crystal, case, theory, remark, result
substitutional Cu on the Ru site in amorphous Ru72B28, averaged over sites, RPBE on r2SCAN geometries, not checked against measurements; a learned potential made the glass, E_sub (vs. bulk Cu and bulk Ru) 0.26 eV
elementary step CH3N(CH2)NH2* + * → CH2N(CH2)NH2* + H* on Ir(111), -, r2SCAN+rVV10//rev-vdW-DF2, the same calculation in rev-vdW-DF2 missed its lab check, energy barrier for the surface reaction from the adsorbed initial state 0.74 eV